revPBE+D3(BJ) run on AuBr, sheet finished: CBM effective mass = 2.70 m_0
PBE run on ordered Ge₂.₅Sn₀.₅N₄ in Pm finished: CBM effective mass = 0.20 m_0
PBE+D3(BJ) run on Cu2GaAlS4 in I-4, +2.25% biaxial strain in the (001) plane finished: CBM effective mass = 0.17 m_0
WC run on ordered Mg₀.₇₅Zn₀.₂₅O in Pm3̄m, +1.5% shear deformation between [001] and [110] finished: CBM effective mass = 0.28 m_0